Calculated properties

HSE06 gives the Ga–Y complex (Ga(Hf)–Y(Hf)) in HfZrO₄ [#7] (polar orthorhombic phase, Hf and Zr in alternate (001) planes, charge -1, spin 1/2, about C1 symmetry, nucleus: Zr with 7 O at 2.02 to 2.27 Å, 2.27 Å from the atom with the most spin) (remark: a lower, rearranged state exists; the isotropic part is numerically unsure by about 3 MHz; the isotropic part lacks core polarization) a smallest-magnitude principal value of the ⁹¹Zr hyperfine tensor of 5.99 MHz, an A(⁹¹Zr) principal value (middle in magnitude) of 6.30 MHz and a ⁹¹Zr hyperfine interaction tensor eigenvalue of greatest magnitude of 6.88 MHz.

HSE06 gives the Ca–Ta complex (Ca(Zr)–Ta(Zr)) in monoclinic ZrO₂ [#14] (charge 0, spin 1/2, about C1 symmetry, nucleus: Zr with 7 O at 2.07 to 2.22 Å, 2.22 Å from the atom with the most spin) (remark: this charge is never the stable one; the isotropic part is numerically unsure by about 3 MHz; the isotropic part lacks core polarization) a smallest-magnitude principal value of the ⁹¹Zr hyperfine tensor of 9.34 MHz, an A(⁹¹Zr) principal value (middle in magnitude) of 10.1 MHz and a ⁹¹Zr hyperfine interaction tensor eigenvalue of greatest magnitude of 11.1 MHz.